Calculated properties

* amorphous 2:2:1 indium-gallium-zinc oxide, O atom (of a hydroxyl; neighbours Zn at 2.04 Å (which has 5 O), In at 2.23 Å (6 O), In at 2.38 Å (7 O); H at 0.970 Å; 0.97 Å from the defect) at interstitial H (charge +1; as a hydroxyl; nearest metals In at 2.5 Å, In at 2.7 Å, In at 2.7 Å, In at 2.7 Å and Zn at 2.7 Å): r2SCAN with half a core hole (remark: such values missed their lab check; a learned potential made the glass; includes a lasting rearrangement of the glass) O K-edge NEXAFS onset shift referenced to the same atom without the defect 2.57 eV, defect-induced shift of the same atom's O K-edge absorption centroid 1.59 eV
* gas-phase reaction TiCl3F + HF → TiCl2F2 + HCl: CCSD(T)//ωB97X-D3(BJ) (remark: the same calculation in ωB97M-V missed its lab check on activation energies; its basis overbinds saddles with such heavy atoms, so the barrier is probably too low) singlet TS enthalpy relative to isolated reactants (T = 298 K) 33.7 kJ mol⁻¹
* gas-phase dissociative ionization e⁻ + SnMe3(NMe2) → SnMe2(NMe2) + CH3⁺ + 2 e⁻: CCSD(T)//ωB97X-D3(BJ) (remark: not checked against measurements) 0 K thermochemical threshold energy 12.65 eV
* WO2Cl2(ads) → WOCl2(ads) + O(ads) on Si-terminated tetragonal WSi2(112), CH3-precovered at 4.8 nm⁻², 1.24 nm² cell: r2SCAN+rVV10//rev-vdW-DF2 (remark: the same calculation in rev-vdW-DF2 missed its lab check on clean surfaces' barriers; the surface itself rearranges; the layer rearranges into a higher form than its reference, and a lower one may exist; the saddle has no imaginary mode on a rigid slab) forward activation barrier from the adsorbed reactant 0.27 eV
* 4H-silicon carbide in P63mc, substitutional vanadium on the silicon site neighboring substitutional magnesium on the silicon site, in its lowest form at each charge: HSE06 (remark: not checked against measurements) ΔE^f (q = -2, EF = Ev, hydrostatic, ΔV/V0 = -1.5%) 260 meV, ΔE^f (q = -2, EF = Ev, hydrostatic, ΔV/V0 = +1.5%) -257 meV, change in defect formation energy at -2% biaxial strain in the (001) plane for charge state -2, with the Fermi level at the VBM 452 meV, change in defect formation energy at +2% biaxial strain in the (001) plane for charge state -2, with the Fermi level at the VBM -851 meV, formation energy at -1% strain under [100] uniaxial stress relative to the unstrained crystal, charge state -2, energetically most favourable orientation, Fermi level at the valence band maximum -52 meV, formation energy at +1% strain under [100] uniaxial stress relative to the unstrained crystal, charge state -2, energetically most favourable orientation, Fermi level at the valence band maximum -226 meV
* O vacancy in the interface region of SiO2 on relaxed Si0.25Ge0.75(001), 3.1 Å into the amorphous SiO2 from interface 1, at a site bonded to 2 Si: HISS (remark: one site in one model; shallow levels aren't counted) charge state stable throughout the band gap of Si0.25Ge0.75 0.00 e
* a free-standing (011) film of 8 cation layers cut from non-polar orthorhombic (Pbcn) HfO2, indexed on a 4.9 × 5.7 × 5.2 Å cell, with 2 H2O taken up on each face per 38 Å² cell: r2SCAN+rVV10 (remark: not checked against measurements; sensitive to the arrangement of H) relative change in interlayer spacing from the bulk value for cation layers 7 and 8 (layer 1 at the face with the higher vacuum level) -3.1 %
* Heusler GeNi2Zn: RPBE + Boltzmann transport (remark: the same calculation in r2SCAN missed its lab check) phonon-limited electrical resistivity at 295 K 31.2 micro-ohm cm, phonon-limited electrical resistivity at 373 K 39.4 micro-ohm cm
* the reaction SiHCH3* → CH3* + SiH* on Si/Ti-terminated Ti5Si3(0001): r2SCAN+rVV10//rev-vdW-DF2 (remark: not checked against measurements; run without spin, with rev-vdW-DF2's change with spin added; the program warned about an electronic state) surface reaction energy ΔE, each adsorbate in its own cell -0.49 eV
* MgO (magnesium oxide), substitutional lithium on the magnesium site, charge 0, spin 1/2, about C4v symmetry, nucleus: Mg with 6 O at 2.06 to 2.14 Å, 2.14 Å from the atom with the most spin, mean of 4 alike: HSE06 (remark: HSE06, which gave the structure, may spread the hole too far) CQ(²⁵Mg) 2.88 MHz, EFG asymmetry (Vxx − Vyy)/Vzz 0.45, net unpaired spin inside the atomic Voronoi polyhedron -0.006 electrons, l = 0 projected spin population in the atom's PAW sphere -0.001 electrons, p contribution to the site's PAW-sphere spin magnetisation -0.001 electrons, atomic d spin population ρd (PAW sphere) -0.001 electrons
* CCHCH2CHCCHCO adsorbate on Pt(111): r2SCAN+rVV10//rev-vdW-DF2 (remark: the same calculation in rev-vdW-DF2 missed its lab check) formation energy E_f with respect to gaseous CH4, H2O and H2 7.37 eV
* amorphous SiOCN with 11% H (modelled as Si40O40N18C10H14), reaction Si-N + HBr → Si-Br + H-N of one molecule with one Si-N bond, at one 1.74 Å bond picked as typical, with the attacked Si bonded to 3 O and 1 N, and the leaving N to 1 H and 2 Si at angles of 107° and 139° to the bond, at the transition state: r2SCAN+rVV10 (remark: the glass is a bond-switching model; the attacked bond doesn't fully break) partial charge of the attacked silicon from Bader analysis 3.21 e, partial charge (Bader) on the leaving N -1.80 e, Bader effective charge of the Br atom originating from the molecule -0.45 e, Bader effective charge of the H atom that undergoes transfer 0.34 e
* HCOOH(a) → CHOH(a) + O(a) on the Mo(321) surface with a preadsorbed chlorine density of 7.2 atoms/nm², 1.11 nm² cell: RPBE//rev-vdW-DF2 (remark: the layer rearranges into a higher form than its reference, and a lower one may exist) transition-state energy relative to the separately adsorbed products 1.45 eV, ΔEa,app (covered − clean), with gas-phase reference states 0.93 eV
* A-lanthanum oxide, substitutional vanadium on the lanthanum site, net spin 1 μB at charge +3 and 0 μB at charge +2: DD-r2SCAN (remark: the host also self-traps holes; such values missed their lab check) Franck-Condon photoionization energy for hole release from charge +3 2.24 eV
* beryllium-doped HfO2 in the polar Pca2_1 phase, Be on 3.12% of cation sites with compensating V_O on 1.56% of O sites, (001) film at +2% biaxial strain, one quasi-random Hf31BeO63 cell, uniform polarization reversal with the polar and spacer layers swapping roles: HSE06 on r2SCAN+rVV10 geometries calculated Eg (at the transition state) 5.57 eV
* hydroxylated wurtzite ZnO(10-10), with 3.0 terminal OH, 3.0 bridging OH and 3.0 H2O per nm², Al atom (in C2H6Al; bonded to 2 C, and to 2 O of the surface) of the adsorbed product of the step O-H* + AlMe3 → O-AlMe2* + CH4, coverage 0.75 per nm²: r2SCAN on r2SCAN+rVV10 geometries (remark: the product may have lower forms) Bader atomic charge q(Al) in the electronic ground state 2.37 e, Bader atomic charge q(Al) in the core-hole final state, hole charge counted 2.59 e, increase in the adsorbate's Bader electron population with the core hole (an overestimate of the charge transfer) 0.24